Calculated properties

lone Sn adatom at a square-microfaceted A step on Rh(111) by transition-state theory on RPBE with PBEsol's prefactor (remark: the same calculation in r2SCAN+rVV10 missed its lab check on barriers) → ledge-diffusion hop rate per path along the step bottom at 25 °C 450000 s⁻¹, ledge-diffusion hop rate per path along the step bottom at 100 °C 1e+07 s⁻¹, ledge-diffusion hop rate per path along the step bottom at 250 °C 3.8e+08 s⁻¹, ledge-diffusion hop rate per path along the step bottom at 400 °C 2.8e+09 s⁻¹
dissociation of adsorbed Ru(acac)2(CO)$_2$ into Ru(acac)(CO)$_2$* and acac* on ruthenium(0001) bearing an Si precoverage of 12.6 nm⁻², 1.59 nm² cell, acac: acetylacetonate by harmonic transition-state theory on rev-vdW-DF2 (remark: this method missed its lab check on clean surfaces' barriers; the layer has a lower arrangement that the search missed; the search may have missed a lower arrangement of the layer; the path may rise further; only an estimate, as no saddle converged; may be too fast, as any rise to the separated fragments isn't counted) → log₁₀ of the surface reaction probability per collision from the gas phase at 300 °C -4.7
adsorbate-free hexagonal La$_2$O$_3$(0001) surface, reaction La* + TiF4(g) → [1 Ti in La's place, with 1 F adsorbed]* + LaF3(g) at a top La atom (originally bonded to 6 O), lateral cell area of 1.20 nm² by r2SCAN+rVV10 (remark: not checked against measurements) → energy of reaction for the conversion 0.24 eV
single molybdenum adatom supported on monolayer SnS$_2$ in the 1T phase by transition-state theory on r2SCAN+rVV10 (remark: this method missed its lab check on barriers; assumes that the spin changes freely along the path) → adatom hop rate per path along the easy diffusion direction at 25 °C 1.1e-14 s⁻¹, adatom hop rate per path along the easy diffusion direction at 100 °C 2.9e-09 s⁻¹, adatom hop rate per path along the easy diffusion direction at 250 °C 0.0044 s⁻¹, adatom hop rate per path along the easy diffusion direction at 400 °C 12 s⁻¹
second transition state in the aqueous cleavage of the Hf-N bond of Hf(NH2)3-NHHf(NH2)3 (a cluster model of a nitrogen-rich nitride of Hf) by F⁻, 3 further explicit waters, etchant at 1 mol/L, a path on which the metal first binds the new group; at this point: H transfer by ωB97M-V/SMD//B3LYP-D4 → Wiberg bond index of the Hf–N bond to the leaving group 0.38, partial charge on the central Hf from IAO population analysis 1.51 e, q$_{IAO}$(leaving N) -0.97 e
cyclo[CCHCHCHCH] adsorbed on Ni-terminated δ-Ni2Si(100) (axes b < a < c) precovered with 15.3 Si per nm², simulation cell of 1.05 nm² in the surface plane by rev-vdW-DF2 (remark: this method missed its lab check on clean surfaces) → ΔE$_f$ [CH$_4$(g)/H$_2$(g) reference] 5.62 eV, change in adsorption energy relative to the clean surface (positive = weaker binding) 0.21 eV
monoclinic ZrO$_2$ in P2$_1$/c, F$_{i}$–Ti$_{Zr}$ complex, charge -2, spin 1/2, about C1 symmetry, nucleus: O with 1 Ti at 2.00 Å and 2 Zr at 2.03 to 2.04 Å, 2.0 Å from the atom with the most spin by HSE06 hybrid DFT → principal component of A(¹⁷O) with the smallest absolute value 0.37 MHz, oxygen-17 hyperfine interaction tensor eigenvalue with the middle absolute value 6.22 MHz, oxygen-17 hyperfine interaction tensor eigenvalue farthest from zero 7.43 MHz, core contribution to the ¹⁷O Fermi contact term 0.07 MHz
CaF$_2$ in Fm-3m, H$_{i}$–H$_{i}$ complex, charge 0, D3d symmetry, local vibrational mode: the 3rd highest of 3, mainly a rattling of the whole H2 molecule by PBEsol at r2SCAN's lattice → harmonic frequency 574 cm^-1